DFT results

With r2SCAN, we obtain for LaY2AlO [P4/mmm, tetragonal] a permittivity at 633 nm (ε1) of -8.6 and a permittivity at 633 nm (ε2) of 21. Calculations on Ag3Zn2In [Pmmn, orthorhombic] with r2SCAN yield an electrons per atom (filled shells, Ag 4d) of 9.8, a band centre from the Fermi level (filled shells, Ag 4d) of -5.22 eV, an electrons per atom (filled shells, Zn 3d) of 10, a band centre from the Fermi level (filled shells, Zn 3d) of -7.81 eV, an electrons per atom (filled shells, In 5s) of 1.5 and a band centre from the Fermi level (filled shells, In 5s) of -6.03 eV. Calculations on Ca2PbSi3O9 [P-1, triclinic] with r2SCAN shifted to the HSE06 gap yield a refractive index at long wavelengths of 1.76, an electronic permittivity of 3.11, a refractive index at 589 nm of 1.79, a birefringence at long wavelengths of 0.023, a birefringence at 589 nm of 0.024 and a Abbe number of 46. With r2SCAN, we obtain for Rb2SnF6 [P-3m1, trigonal] a mean Bader basin volume (Rb) of 24.5 Å³, a mean Bader basin volume (Sn) of 9.2 Å³ and a mean Bader basin volume (F) of 15.5 Å³. With r2SCAN+rVV10, we obtain for TlAuCl2 [R-3m, rhombohedral] an energy above hull of 168 meV/atom, a cohesive energy of 2.84 eV/atom, a density of 6.22 g/cm³ and a formation energy with spin-orbit coupling of -0.583 eV/atom. Calculations on Sc3InS [Pm-3m, cubic] with r2SCAN yield an energy of formation of -1.0 eV per atom. With HSE06, we obtain for CdRh2S4 [Fd-3m, cubic] a computed least direct gap of 2.12 eV and a computed band gap with spin-orbit coupling of 1.94 eV. Calculations on K3Ag2NiBr9 [P21/m, monoclinic] with r2SCAN+U+rVV10 yield a net moment of 0.0 μB per atom. Calculations on Ba21Ge2O5 [Fd-3m, cubic] with r2SCAN yield an energy of formation of -1.1 eV per atom. With r2SCAN, we obtain for Mg3Pd2AgIn3 [P-62m, hexagonal] a mean Bader charge (Mg) of 1.57 e, a mean Bader charge (Pd) of -1.49 e, a mean Bader charge (Ag) of -0.88 e and a mean Bader charge (In) of -0.28 e. With r2SCAN, we obtain for MgTa4Rh5 [P4/mmm, tetragonal] a resistivity times mean free path along worst axis of 10.8 ×10⁻¹⁶ Ω m². Calculations on (H3O)UVO6 [P21/c, monoclinic] with r2SCAN+rVV10 yield a hole density of states mass of 3.9 m_e, an effective density of valence states at 300 K of 2e+20 per cm³ and a distance to the next valence band of 0.00 eV. Calculations on Ca6Mg5Sn [Cmmm, orthorhombic] with r2SCAN yield an electrons per atom (filled shells, Sn 5s) of 1.8, a band centre from the Fermi level (filled shells, Sn 5s) of -7.11 eV, an electrons per atom (filled shells, Sn 5p) of 4.3 and a band centre from the Fermi level (filled shells, Sn 5p) of -1.74 eV. Calculations on Y2FeGe4 [Amm2, orthorhombic] with r2SCAN yield a nearest neighbours (Fe–Ge) of 2.32 Å, a nearest neighbours (Ge–Ge) of 2.59 Å and a nearest neighbours (Y–Ge) of 2.97 Å. With r2SCAN, we obtain for Fe2MnGa [P4/mmm, tetragonal] a magnetisation of 1.88 T and a spin polarisation at Fermi level of -68 %. Calculations on Ba2CuGa [P21/m, monoclinic] with r2SCAN yield a reflectance (450 nm) of 45 %, a reflectance (550 nm) of 52 %, a reflectance (633 nm) of 52 % and a reflectance (650 nm) of 51 %.